When HF(ads) on Ti₅Si₃(0001) with Si/Ti termination is calculated with RPBE//rev-vdW-DF2 (remark: the same calculation in rev-vdW-DF2 missed its lab check; the program warned about an electronic state), the adsorption energy E_ads (negative = bound) is -0.26 eV. We ran r2SCAN+rVV10 on a surface N atom (bonded to H and Si, and to Hf of the adsorbate; donating an H bond to N; 0.1 Å above the adsorbate-free surface's top heavy atom) beside the adsorbed product of the step N-H* + HfCp(NMe2)3 → N-Hf(C5H5)(NMe2)2* + HNMe2 on (0001) surface of β-Si₃N₄ with NH₂ and NH coverages of 6.0 and 6.0 nm⁻² (adsorbate coverage of 0.67 per nm²) (remark: the product may have lower forms) and found that its N-H bond distance is 1.02 Å, its N-Si bond distance is 1.73 Å, its N–Hf(ads) bond length is 2.06 Å and its d(H···N) of the donated H-bond is 2.09 Å. When V_O near the a-Al₂O₃/a-In₃GaZn₂O₈ interface (2.2 Å into the amorphous Al2O3 from interface 1, total charge +2, reaction: H in the O vacancy + H on a nearby anion → the vacancy + H2) is calculated with HISS (remark: one path at one site in one model; not checked against measurements), the reverse barrier is 0.25 eV. We ran harmonic transition-state theory on rev-vdW-DF2 on the dissociation of adsorbed CCHCHCHCHC into adsorbed CHCHCHC and CHC on the Si-terminated Mo₃Si(110) surface (remark: this method missed its lab check on barriers) and found that its log10 of the rate constant of the forward reaction in s⁻¹ at 200 °C is -0.6, its log10 of the rate constant of the forward reaction in s⁻¹ at 300 °C is 2.0, its log10 of the rate constant of the forward reaction in s⁻¹ at 400 °C is 3.9 and its log10 of the reverse reaction rate per site in s⁻¹ at unit coverages and 300 °C is 3.2. When BCl3 adsorbed on bare Ta(110) (coverage 0.81 per nm², reacted: split into BCl (on Ta) and 2 × Cl (on Ta), 2 B-Cl bonds opened) is calculated with r2SCAN+rVV10 (remark: this method missed its lab check; other products may be lower), the reactive chemisorption energy, gas-phase reference (negative = exothermic) is -5.56 eV. We ran rev-vdW-DF2//r2SCAN+rVV10 on the reaction O-SiMe3* + H2O → O-H* + SiMe3(OH) (inhibitor's displacement; following O-H* + SiMe3(NMe2) → O-SiMe3* + HNMe2; the grafted Si is bonded to one O of the surface) on hydroxylated α-cristobalite SiO₂(101) with 4.9 single silanols per nm² (surface supercell of 1.63 nm²) (remark: not checked against measurements) and found that its Ea (relative to the adsorbed state) is 1.64 eV, its saddle-point energy relative to the separated reactants is 1.01 eV and its backward barrier from the adsorbed products is 1.40 eV. When the reaction AlH2(EtCp)* → AlH(EtCp)* + H* on Al/Ni-terminated NiAl(110) is calculated with rev-vdW-DF2 (remark: this method missed its lab check; no saddle, as the path falls straight to the products), the barrier along the proposed path, relative to the adsorbed reactant is 0.06 eV and the barrier along the proposed path, relative to the gas-phase reactant is -2.20 eV. We ran scalar-relativistic ωB97M-V on a two-atom system of uncharged Li and Co in free space (lowest electronic state found, relative to the separated-atom limit) (remark: not checked against measurements) and found that its two-body interaction energy at 0.3 Å separation is 707.0 eV, its two-body interaction energy at 0.35 Å separation is 476.3 eV, its two-body interaction energy at 0.4 Å separation is 333.5 eV, its two-body interaction energy at 0.45 Å separation is 241.4 eV, its two-body interaction energy at 0.5 Å separation is 179.4 eV and its two-body interaction energy at 0.6 Å separation is 103.2 eV. When SiF adlayer on the Ir(211) surface (A = 1.09 nm²) is calculated with rev-vdW-DF2 (remark: at best metastable in rev-vdW-DF2; a forced packing, past saturation), the average formation energy per adsorbate at a coverage of 12.8 nm⁻², relative to gas-phase HF, SiH₄ and H₂ is -2.57 eV. We ran RPBE//rev-vdW-DF2 on the reaction SiCl2CH3* → SiClCH3* + Cl* on Si-terminated tetragonal WSi2(112) (remark: no saddle, as the path falls straight to the products) and found that its barrier along the proposed path, relative to the adsorbed reactant is 0.58 eV. When the nearest metal to an H on metal at an O vacancy holding one H (charge +1) in amorphous In-Ga-Zn oxide (In:Ga:Zn = 2:1:1) is calculated with HSE06 ΔSCF on r2SCAN geometries (remark: not checked against measurements; a learned potential made the glass; some sites include a lasting rearrangement of the glass), the dispersion (1 s.d.) of indium 3d core-level shifts among the 7 such sites occupied by indium is 0.19 eV and the dispersion (1 s.d.) of zinc 2p core-level shifts among the 6 such sites occupied by zinc is 0.24 eV. We ran HSE06 on r2SCAN geometries on a Ga atom (bonded to 4 O; 3.51 Å from the defect) at interstitial H (charge -1; as H on metal; nearest metals Zn at 1.7 Å, In at 2.1 Å, Zn at 2.9 Å, In at 2.9 Å and Ga at 3.3 Å) in amorphous InGaZnO4 of low density (4.75 g/cm³) (remark: such values missed their lab check; a learned potential made the glass; usually not the lowest form at this charge) and found that its ⁷¹Ga quadrupolar coupling constant C_Q is 19.0 MHz. We ran GGA-PBEsol on wurtzite Ga0.75Sc0.25N with La on 8.33% of the cation sites (stress-free, one quasi-random Ga32Sc12La4N48 cell, single domain) (remark: not checked against measurements) and found that its piezoelectric tensor element e33 is 1.89 C m⁻², its piezoelectric tensor element e31 is -0.54 C m⁻², its piezoelectric tensor element e15 is -0.37 C m⁻² and its e31,f is -1.51 C m⁻². We ran transition-state theory on ωB97M-V//r2SCAN+rVV10 on the reaction OH* + APTES → C9H22NO3Si* + H2O (APTES = (3-aminopropyl)triethoxysilane) on amorphous Al₂O₃ surface with an OH density of 7.2 nm⁻² (1.11 nm² periodic slab, gas held at 10 Pa) (remark: r2SCAN+rVV10 missed its lab check on sticking probabilities; a lower path may exist; crowded by its periodic images; one patch of a glass that a learned potential made; the slab has a lower form; with estimated vibrations) and found that its decadic logarithm of the rate coefficient in s⁻¹ for reaction out of the adsorbed state at 250 °C is -4.0. When a surface Zr atom (bonded to 5 O, and to 2 F of the adsorbate; 0.7 Å below the adsorbate-free surface's top heavy atom; one of 2 alike) beside reacted F2 (split into 2 × F (on Zr)) on clean (1̄11) face of ZrO₂ in the monoclinic phase (adsorbate coverage of 0.75 per nm²) is calculated with r2SCAN ΔSCF on r2SCAN+rVV10 geometries (remark: its lab check passed, but had no case like this; its calibration, in a metal, may not carry over; other products may be lower; less sure for a transition metal in a compound), the Zr 3d5/2 XPS binding energy referred to the vacuum level of the surface before adsorption and calibrated to a single measured peak is 187.28 eV. We ran LAK on r2SCAN geometries on a Zn atom (bonded to 4 O; 3.14 Å from the defect) at an O vacancy holding two H (charge 0; as two H on metals; the missing O was bonded to 2 In and 1 Ga; nearest metals Ga at 1.8 Å, In at 2.1 Å, Zn at 3.0 Å, In at 3.2 Å and Zn at 3.4 Å) in amorphous multicomponent oxide with In, Ga and Zn cations in a mole ratio of 5:1:6 (remark: such values missed their lab check; a learned potential made the glass; includes a lasting rearrangement of the glass) and found that its ⁶⁷Zn quadrupole coupling constant (C_Q) is 19.0 MHz. When an isolated pair of neutral Mg and Ba atoms (lowest electronic state found, spin-unrestricted) is calculated with scalar-relativistic r2SCAN, the ⟨S²⟩ value at R = 0.2 Å is 2.00, the ⟨S²⟩ value at R = 0.25 Å is 2.00, the ⟨S²⟩ value at R = 0.3 Å is 2.00, the ⟨S²⟩ value at R = 0.35 Å is 2.01, the ⟨S²⟩ value at R = 0.4 Å is 2.01 and the ⟨S²⟩ value at R = 0.45 Å is 2.01. When the reaction MoCl5 → MoCl5* (between the inhibitors) at a full inhibitor layer of C6H6 (bound by C6H6 → C6H5* + ½ H2; 2.7 per nm²) on clean (110) surface of tungsten (1.48 nm² periodic slab, gas held at 10 Pa) is calculated with transition-state theory on r2SCAN+rVV10 (remark: not checked against measurements; each molecule is taken to wait as the bound ion; from a constrained structure, not a true saddle; the adsorbed precursor is ionized, so this holds only at about one per cell; the inhibitors move aside, over an unknown barrier; the top may be a constrained point on the way into the layer; with estimated vibrations), the log10 of the pre-exponential factor for the reaction from the adsorbed state in s⁻¹ at 400 °C is 12.7 and the decadic logarithm of the rate coefficient in s⁻¹ for reaction out of the adsorbed state at 400 °C is 5.1. When a P atom (bonded to 2 Ru and 2 Al of the surface) of reacted PCl3 (split into P (on Al and Ru) and 3 × Cl (on Al and Ru)) on bare (110) face of RuAl (adsorbate coverage of 1.00 per nm²) is calculated with RPBE ΔSCF on r2SCAN+rVV10 geometries (remark: its lab check passed, but had no case like this; other products may be lower), the BE(P 2p3/2) relative to the Fermi edge with single-line experimental calibration is 128.60 eV. We ran RPBE//rev-vdW-DF2 on NbF₃ adsorbed on the Si-terminated NbSi₂(101̄2) surface (remark: the same calculation in rev-vdW-DF2 missed its lab check; the surface itself rearranges; some starts fell apart, so it may be short-lived) and found that its adsorption energy E_ads (negative = bound) is -2.40 eV and its formation energy relative to Nb(s), HF(g) and H₂(g) is -3.18 eV. When *CH₃CHCH₃ → *CH₃CHCH₂ + *H on Al₃Ti(110) (Al-terminated) is calculated with rev-vdW-DF2 (remark: this method missed its lab check), the activation energy from the adsorbed reactant is 1.26 eV. We ran scalar-relativistic MP2 on a two-atom system of uncharged Sr and Xe in free space (lowest electronic state found, relative to the separated-atom limit) (remark: not checked against measurements) and found that its two-body interaction energy at 0.9 Å separation is 404.9 eV, its two-body interaction energy at 1 Å separation is 274.3 eV, its two-body interaction energy at 1.1 Å separation is 192.1 eV, its two-body interaction energy at 1.2 Å separation is 137.0 eV, its two-body interaction energy at 1.3 Å separation is 98.54 eV and its two-body interaction energy at 1.4 Å separation is 71.97 eV. We ran GGA-PBEsol on the Ruddlesden-Popper phase Sr₂TiO₄ ((001)-oriented single-domain I4/mmm film, misfit strain um = +1%, parent RP axes ordered a ≤ b, 0 K, fixed-strain boundary conditions) (remark: the same calculation in r2SCAN+rVV10 missed its lab check) and found that its effective out-of-plane k value over ±1 MV/cm is 18.8, its P(1 MV/cm) − P(0) along the film normal is 1.57 μC cm⁻² and its energy-storage density W at 1 MV/cm normal to the film is 0.77 J/cm³. When the gas-phase reaction FeI → Fe + I is calculated with a collision-limit estimate on ωB97M(2)//PBE0-D3(BJ) (remark: not checked against measurements; a ground state's spin is unsure), the upper-bound log10 k(p→∞) at 200 °C, with k in s⁻¹ is -10.5, the upper-bound log10 k(p→∞) at 300 °C, with k in s⁻¹ is -6.1 and the upper-bound log10 k(p→∞) at 400 °C, with k in s⁻¹ is -3.0. When one chromium atom on an unsupported 1T-PtSe₂ monolayer with two selenium vacancies, one on each side, at the closest possible distance is calculated with HSE06+rVV10 on r2SCAN+rVV10 geometries (remark: not checked against measurements; may not be converged; a trap on the path costs more to leave; leaving the opening costs more), the ΔE‡ for passage through the sheet, relative to the landing site is 0.50 eV. When Co at the (10-13)[1-210] symmetric tilt grain boundary in hcp Ru (substituting for Ru, 2.25 solute atoms per nm²) is calculated with PBEsol + Landauer transport (remark: the same calculation in r2SCAN missed its lab check on pure metals' clean boundaries; the functionals differ widely on the added resistance; what a magnetic solute adds depends strongly on the functional; the functionals differ on the solute's moment; may not be converged; its magnetic state is unsure), the solute-induced increase in specific grain boundary resistance is 0.012 fΩ m², the resistance–area product (RA) is 0.333 fΩ m², the ⟨R⟩, average electron reflection probability is 36.8 % and the Landauer G/A is 1.105 ×10¹⁵ S/m². We ran PBE0-D3(BJ)//ωB97X-D3(BJ) on gaseous W(OH)3 (name: trihydroxotungsten) (remark: not checked against measurements) and found that its first VDE of the corresponding monoanion is 0.91 eV. We ran ωB97M-V/C-PCM//B3LYP-D4 on Si–O bond cleavage in Si(OSiH₃)₂F-OSiH₃ (a cluster model of SiO₂) by H₂O₂ in aqueous solution with the reagent's O–O bond left intact (3 additional explicit H₂O, etchant at 1 mol L⁻¹, associative reaction path) (remark: this method missed its lab check) and found that its Gibbs free energy barrier at 25 °C (largest rise from the reactants or any preceding minimum) is 80.9 kJ/mol and its log10 k (Eyring, per bond, k in s⁻¹, 25 °C, 1 M etchant) is -1.4. When a Ga atom (bonded to 4 O at 1.85 to 1.97 Å) (the higher in coupling of 2 such) in non-crystalline Ga-Zn oxide of metal composition Ga:Zn = 5:1 (quenched sample no. 2, free of defects) is calculated with LAK on r2SCAN geometries (remark: such values missed their lab check; a learned potential made the glass), the ⁷¹Ga quadrupolar coupling constant C_Q is 22.6 MHz. When the gas-phase dissociation Zr(OMe)4 → Zr(OMe)3 + OCH3 is calculated with PBE0-D3(BJ)//ωB97X-D3(BJ) (remark: not checked against measurements), the bond dissociation energy D_0 is 4.64 eV. When a short-circuited ZrN(111)/Al₀.₆₇Sc₀.₃₃N(0001)/ZrN(111) capacitor with a wurtzite film and Zr-terminated electrodes (8-cation-layer film, minority cations ordered in zigzag chains, rocksalt ZrN electrodes strained to the film lattice, monodomain with sharp interfaces, at the contact where P points away from the electrode) is calculated with r2SCAN+rVV10 (remark: not checked against measurements), the d(outermost film cations–first electrode plane) is 2.67 Å, the corrugation of the electrode plane nearest the film is 0.06 Å, the net Bader charge on the half of the electrode adjacent to the interface is 4.34 e/nm², the mean Bader charge on the outermost nitrogen atoms of the film is -2.15 e and the maximum protrusion of film nitrogen beyond the film's outermost cations is 0.57 Å. We ran r2SCAN + defect scattering theory on Nᵢ in Al₃V (I4/mmm) (D0₂₂ phase) (remark: not checked against measurements; only the initial slope, as a whole at.% may add far less; may not be converged with the cell's size) and found that its Tr(Δρ0)/(3c) (c → 0) is 501 μΩ cm per at.%, its specific residual resistivity along the a axis (dilute limit) is 565 μΩ cm per at.% and its dilute-limit defect resistivity per at.% for current along c is 372 μΩ cm per at.%.